We ran PBE on W2Mo(010) surface (No. 69) (slab thickness = 11.1 Å) and found that its N(E) within ~0.2 eV of EF is 0.680 states/eV per atom.

When MnFeNi2(100) surface (No. 119) (slab thickness = 3.6 Å) is calculated with LDA, the N(E) within ~0.2 eV of EF is 1.042 states/eV per atom, the spin polarisation in the vicinity of the Fermi level is -62.58 % and the largest atomic spin magnetic moment is 4.282 μB.

We ran WC on the (11-20) surface of AuPdSn2 (P-3m1) (8.4 Å film) and found that its N(E) within ~0.2 eV of EF is 0.549 states/eV per atom.

When Fe (No. 225) is calculated with PBEsol (remark: doubtful), the N(E) within ~0.2 eV of EF is 1.602 states/eV per atom and the Fermi velocity averaged over the Fermi surface is 3.781 10⁵ m/s.